Simulation summary

* CeAm2Po3 in Immm: r2SCAN+rVV10 states at the Fermi level 0.62 per eV per atom
* Sc2ZnAs in Amm2: r2SCAN states at the Fermi level 0.60 per eV per atom
* V4Ir5Al in P4/mmm: r2SCAN states at the Fermi level 0.62 per eV per atom
* Rh2FeSb in I4/mmm: r2SCAN states at the Fermi level 0.49 per eV per atom
* TiRuRh6 in P4/mmm: r2SCAN states at the Fermi level 0.82 per eV per atom
* ScRhCuAu in Pmmm: r2SCAN states at the Fermi level 0.12 per eV per atom
* Sr2Ir2ZnGa in Ibam: r2SCAN states at the Fermi level 0.21 per eV per atom
* Pd4Te3Se2 in C2/m: r2SCAN states at the Fermi level 0.42 per eV per atom
* BaMnN2 in Cmce: r2SCAN states at the Fermi level 0.31 per eV per atom
* NdIrIn2 in Cmcm: r2SCAN states at the Fermi level 0.61 per eV per atom
* Ti6In2H in Fm-3m: r2SCAN states at the Fermi level 0.75 per eV per atom
* SrLaRh2Al4 in Amm2: r2SCAN states at the Fermi level 0.46 per eV per atom
* L12 Ni3Pt: r2SCAN states at the Fermi level 1.29 per eV per atom
* PtAu2In6 in Immm: r2SCAN states at the Fermi level 0.31 per eV per atom
* CaCuGa in Pnma: r2SCAN states at the Fermi level 0.41 per eV per atom
* Mg2NiCu in Fm-3m: r2SCAN states at the Fermi level 0.41 per eV per atom
* Ba2Mg12Zn5 in R-3m: r2SCAN states at the Fermi level 0.51 per eV per atom
* Ba2AgPuS5 in Cmc2_1: r2SCAN+rVV10 states at the Fermi level 0.52 per eV per atom
* ScRhCuZn in F-43m: r2SCAN states at the Fermi level 0.57 per eV per atom
* BiHfIrO6 in P-31c: r2SCAN states at the Fermi level 0.27 per eV per atom
* CaCu3In2 in Cmcm: r2SCAN states at the Fermi level 0.41 per eV per atom
* Pd4InGe in Pnma: r2SCAN states at the Fermi level 0.35 per eV per atom
* BaRhBi2 in Cmcm: r2SCAN+rVV10 states at the Fermi level 0.46 per eV per atom
* Mg6Ir2Pd in P-3m1: r2SCAN states at the Fermi level 0.22 per eV per atom